crystal & space group & case & functional & remark & substitution energy [eV] \\
\hline
scheelite-type barium molybdate(VI) & #88 & germanium atom occupying an oxygen lattice site, 1 in 16 & LDA & doubtful: it includes the strain energy of another functional's geometry & 7.31 \\
Pt3Zr5 & #193 & molybdenum atom occupying a zirconium lattice site (8-fold site), 1 in 20 & PBEsol & - & 0.39 \\
F5LiTl4 & #87 & chlorine atom occupying a fluorine lattice site (2-fold site), 1 in 15 & HSE06 & doubtful: it includes the strain energy of another functional's geometry & 2.49 \\
ScTi5Co6 & C2/m & Hf substituting for Ti (site 2 of 3), 1 in 10 & r2SCAN & - & 0.15 \\
N5Nb4 & #87 & sodium atom occupying a niobium lattice site, 1 in 16 & PET-OMAD-S (machine-learned potential) & - & 3.18 \\
TaS2 & R-3m & F substituting for S (site 1 of 2), 1 in 16 & r2SCAN+D3(BJ) & - & -1.79 \\
Sn3SeTe2 & P-3m1 & S substituting for Se, 1 in 4 & WC & doubtful: it includes the strain energy of another functional's geometry & 0.24 \\
Cu8HfIn3 & #8 & silver atom occupying an indium lattice site (next to 12 Cu, 3 Hf and 1 In), 1 in 9 & r2SCAN & - & -0.08 \\
BaIr2Sn2 & Cmme & Ga substituting for Sn (4-fold site), 1 in 12 & HSE06 & - & 0.00 \\
Hf3O & P6322 & N substituting for O, 1 in 6 & r2SCAN & - & 1.58 \\
α-PdTi & - & niobium atom occupying a titanium lattice site, 1 in 16 & PET-MAD-S 1.6 (machine-learned potential) & - & 0.59 \\
Pd3SiSr & #12 & silver atom occupying a palladium lattice site (12-fold site), 1 in 18 & r2SCAN+SOC & doubtful: it includes the strain energy of another functional's geometry & 0.93 \\
RhGe4 & P3121 & Al substituting for Ge (site 1 of 3), 1 in 24 & r2SCAN+SOC & doubtful: it includes the strain energy of another functional's geometry & -0.69 \\
HfZrS3Te & P2/m & Nb substituting for Hf (4-fold site), 1 in 4 & rVV10 & - & 1.72 \\
Al2As3In2P & #38 & selenium atom occupying an arsenic lattice site (site 1 of 2), 1 in 12 & r2SCAN & - & 0.56 \\
hcp elemental iron & - & substitutional beryllium, 1 in 36 & r2SCAN & doubtful: the cells may be in different spin or electronic states, so their differences needn't come from the stated change & -17.25 \\